Computed values

Crystal & Space group & Case & Theory & Remark & Result \\
\hline
MoP & P-6m2 & - & GGA-PBE & - & density of states within about 0.2 eV of the Fermi energy 0.380 states/eV per atom; Fermi-surface average of vF 6.344 10⁵ m/s \\
NbWS2Se2 & P-6m2, no. 187 & substitutional I on the Se site (I_Se), 1 out of 8 & PBE+D3(BJ) & - & substitutional energy 0.50 eV \\
SnGeSSe3 & Cm, no. 8 & ultrathin sheet, 2 layers thick & PBE+D3(BJ) & - & average nearest-neighbor distance 2.545 Å; geometric thickness (center to center of the outermost atoms) 8.982 Å; average interlayer spacing 5.865 Å \\
GaAl3AsSb3(11-20) slab & R3m, no. 160 & thickness t = 10.8 Å & r2SCAN+rVV10 & - & IP 5.09 eV \\
AgAu & P4/mmm, no. 123 & - & DFT-LDA & doubtful & bulk modulus 167 GPa \\
ZnSnP2 & P-4m2, no. 115 & neutral Sn-site vacancy (V_Sn), 32-atom simulation cell & HSEsol & - & calculated highest occupied to lowest unoccupied eigenvalue gap 0.000 eV; highest spin moment of any atom 0.238 Bohr magnetons \\
WSO6 & R-3, no. 148 & - & GGA-PBE & doubtful: the cell and its end members may not have kept one structure & mixing energy relative to WO3 and SO3 in the R-3c structure -59.47 meV/atom \\
NaCdGa2 & Fm-3m, no. 225 & - & r2SCAN+D4 & - & V/N 19.8 Å³ per atom \\
CoBi2Se4 & R-3m, no. 166 & ultrathin sheet, 2 layers thick & rev-vdW-DF2 & - & average nearest-neighbor distance 2.703 Å; geometric thickness (center to center of the outermost atoms) 22.50 Å; average interlayer spacing 12.61 Å \\
Al2NP(11-20) slab & P3m1, no. 156 & thickness t = 8.7 Å & HSE & - & IP 5.50 eV \\
SiGe4C3 & P-43m, no. 215 & - & GGA-PBE & - & maximum phonon frequency at Γ (simulation cell) 602.4 cm⁻¹; mixing energy relative to Si5C3 and Ge5C3 in the P-43m structure 48.46 meV/atom \\
NiSi2 & - & (111)-oriented film, ~12 Å thick, outermost Si replaced by Cu & GGA-PBE & - & density of states within about 0.2 eV of the Fermi energy 0.331 states/eV per atom \\